DFT results

| Compound | Symmetry | Case | Method | Remark | Result |
|---|---|---|---|---|---|
| Ti6CN5 | C2/m | - | DFT (PBEsol) | - | mean density of states in a window of roughly ±0.4 eV centred on E_F 0.358 states/eV per atom |
| orthorhombic SnMnCu₂Se₄ | Pmm2 | - | DFT (PBE) | - | mean density of states in a window of roughly ±0.4 eV centred on E_F 0.307 states/eV per atom; spin polarization around the Fermi energy 16.24 %; highest spin magnetic moment among all atomic sites 4.090 μB; energy relative to the I4̄2m ordering 24.69 meV per atom |
| Au2In6Sn | P-3m1 | P3m1 order with 33% unlike pairs | DFT (PBEsol) | doubtful | mean density of states in a window of roughly ±0.4 eV centred on E_F 0.343 states/eV per atom |
| trigonal PbSi₇C₄Ge₄ | P3m1 | at 2.5 GPa | DFT (PBEsol) | - | mean density of states in a window of roughly ±0.4 eV centred on E_F 0.273 states/eV per atom |
| ReMoO6 | P4/mmm | - | DFT (PBE) | doubtful | mean density of states in a window of roughly ±0.4 eV centred on E_F 0.148 states/eV per atom |
| V5B2Si | I4/mcm | - | WC | - | mean density of states in a window of roughly ±0.4 eV centred on E_F 0.483 states/eV per atom |
| tetragonal Ni₄ZrAs₂ | P4₂/mnm | -1% biaxial strain in the (001) plane | DFT-LDA | - | mean density of states in a window of roughly ±0.4 eV centred on E_F 0.712 states/eV per atom |
| α-SnO | P4/nmm | - | DFT-LDA | - | mean density of states in a window of roughly ±0.4 eV centred on E_F 0.055 states/eV per atom; relative energy per atom vs. the Cmce (form 1) polymorph -139.2 meV per atom |
| monoclinic AlAgSb₄O₁₂ | P2/m | +4.5% shear strain between [100] and [010] | PW91 | - | mean density of states in a window of roughly ±0.4 eV centred on E_F 0.065 states/eV per atom |
| orthorhombic Pt₂Si | Pnma | on the lattice of Co2Si | DFT (PBEsol) | - | mean density of states in a window of roughly ±0.4 eV centred on E_F 0.264 states/eV per atom |
| rhombohedral H₃Cu₂O₃Br | R3̄m | on the lattice of H3Cu2O3Cl | DFT (PBEsol) | - | mean density of states in a window of roughly ±0.4 eV centred on E_F 0.431 states/eV per atom |
| orthorhombic TaIr₂RuO₈ | Cmm2 | - | DFT (PBE) | - | mean density of states in a window of roughly ±0.4 eV centred on E_F 0.412 states/eV per atom; spin polarization around the Fermi energy -4.44 %; highest spin magnetic moment among all atomic sites 0.472 μB |
| tetragonal GaAuTe₂ | P4/nmm | - | DFT (PBEsol) | - | mean density of states in a window of roughly ±0.4 eV centred on E_F 0.425 states/eV per atom |
| NbWV2Se8 | Imm2 | - | DFT (PBE) | - | mean density of states in a window of roughly ±0.4 eV centred on E_F 0.680 states/eV per atom |
| hexagonal ordered Ta₀.₅Nb₀.₅N | P6̄m2 | P-6m2 order with 62% unlike pairs | rev-vdW-DF2 | - | mean density of states in a window of roughly ±0.4 eV centred on E_F 0.092 states/eV per atom |
| rhombohedral MnZnSeTe | R3̄m | spins alternating (0001) planes | DFT (PBEsol) | - | mean density of states in a window of roughly ±0.4 eV centred on E_F 0.313 states/eV per atom; spin polarization around the Fermi energy -20.54 %; highest spin magnetic moment among all atomic sites 4.470 μB |
| MnCoNi2 | Pmmm | -0.5% uniaxial strain along [001] | PW91 | - | mean density of states in a window of roughly ±0.4 eV centred on E_F 1.189 states/eV per atom; highest spin magnetic moment among all atomic sites 2.859 μB |
| Mn2AuZn | P4/mmm | - | DFT (PBEsol) | - | mean density of states in a window of roughly ±0.4 eV centred on E_F 0.667 states/eV per atom; highest spin magnetic moment among all atomic sites 3.482 μB |
| orthorhombic Ni₄Pd₄CoFe₃ | Pmm2 | - | DFT (PBE) | - | mean density of states in a window of roughly ±0.4 eV centred on E_F 0.845 states/eV per atom; spin polarization around the Fermi energy -61.15 %; highest spin magnetic moment among all atomic sites 3.076 μB |
| Ti8C5 | R-3m | - | DFT (PBEsol) | - | mean density of states in a window of roughly ±0.4 eV centred on E_F 0.506 states/eV per atom |
| orthorhombic IrRuTa₂O₈ | Cmmm | - | LAK | - | mean density of states in a window of roughly ±0.4 eV centred on E_F 0.181 states/eV per atom; spin polarization around the Fermi energy -42.78 %; highest spin magnetic moment among all atomic sites 0.831 μB |
| orthorhombic TaTi₂HfO₈ | Imm2 | - | WC | - | mean density of states in a window of roughly ±0.4 eV centred on E_F 0.398 states/eV per atom; spin polarization around the Fermi energy 57.59 %; highest spin magnetic moment among all atomic sites 0.473 μB |
| trigonal ordered Hf₀.₅Ti₀.₅TaNbC₃ | P3m1 | +2.4% uniaxial strain along [0001] | r2SCAN+SOC | - | mean density of states in a window of roughly ±0.4 eV centred on E_F 0.294 states/eV per atom |
| monoclinic NbTi₅C₃N₃ | Cm | -2.4% uniaxial strain along [100], other dimensions held | rev-vdW-DF2 | - | mean density of states in a window of roughly ±0.4 eV centred on E_F 0.331 states/eV per atom |
| HfTi7Si8 | Pm | -0.5% uniaxial strain along [010] | r2SCAN meta-GGA | - | mean density of states in a window of roughly ±0.4 eV centred on E_F 0.362 states/eV per atom; strain energy 0.309 meV per atom; σ_uniaxial (tensile > 0) -1.116 GPa |
| orthorhombic MoNbSe₄ | Pmma | at 2 GPa | r2SCAN+SOC | doubtful | mean density of states in a window of roughly ±0.4 eV centred on E_F 0.483 states/eV per atom |
| Hf3Nb2WN6 | Cmmm | - | DFT (PBE) | - | mean density of states in a window of roughly ±0.4 eV centred on E_F 0.430 states/eV per atom |
| cubic Co₃Te₄ | Fd3̄m | - | r2SCAN meta-GGA | - | mean density of states in a window of roughly ±0.4 eV centred on E_F 0.600 states/eV per atom |
| orthorhombic Ga₄Na₉ | Cmcm | +3% biaxial strain in the (001) plane, other dimensions held | r2SCAN+D4 | doubtful | mean density of states in a window of roughly ±0.4 eV centred on E_F 0.361 states/eV per atom |
| orthorhombic Mo₂WNbS₈ | Imm2 | -1.5% biaxial strain in the (010) plane | PBE+D3(BJ) | doubtful | mean density of states in a window of roughly ±0.4 eV centred on E_F 0.235 states/eV per atom |
| trigonal Te₂SeO₉ | P3̄m1 | at 16 GPa | SCAN | doubtful | mean density of states in a window of roughly ±0.4 eV centred on E_F 0.200 states/eV per atom |
| Cu2SSe | P3m1 | -1.5% biaxial strain in the (0001) plane | DFT (PBEsol) | - | mean density of states in a window of roughly ±0.4 eV centred on E_F 0.322 states/eV per atom; strain energy 4.419 meV per atom; average in-plane stress (σ_xx + σ_yy)/2 (tensile > 0) -2.462 GPa |